First-principles data

- AsCa₂H (P4/mmm, #123): PET-OMAD-S (machine-learned potential) bulk modulus K 47 GPa
- fcc palladium: MEAM (force field) bulk modulus K 196 GPa [experimental value: bulk modulus 180.8 GPa (fcc)]
- ordered Hg₀.₂₅Mg₀.₇₅S₀.₅Se₀.₅ (Cmm2, #35): PET-OMat-S (machine-learned potential) bulk modulus K 48 GPa
- ordered Sn₀.₂₅Ge₀.₂₅Si₀.₅O₂ (Pm, #6): SevenNet-0 (machine-learned potential) bulk modulus K 245 GPa
- La3AlC (Pm-3m): PET-MAD-S 1.6 (machine-learned potential) bulk modulus K 66 GPa
- Cd4S3Te (P3m1): Stillinger-Weber (force field) bulk modulus K 56 GPa
- CoSb2 (Pa-3): MACE-MPA-0 (machine-learned potential) bulk modulus K 99 GPa
- AlC₂Zr (P4/mmm, #123): PET-OMat-S (machine-learned potential) bulk modulus K 182 GPa
- Be5Au (F-43m): GGA-PBEsol bulk modulus K 146 GPa
- AgRu₃ (Cmmm, #65): MACE-MPA-0 (machine-learned potential) bulk modulus K 236 GPa
- ordered GeS₀.₅Se₀.₅ (R-3m, #166): PET-OMAD-S (machine-learned potential) bulk modulus K 66 GPa
- CoNiRu (I4mm, #107): PET-OMat-S (machine-learned potential) bulk modulus K 188 GPa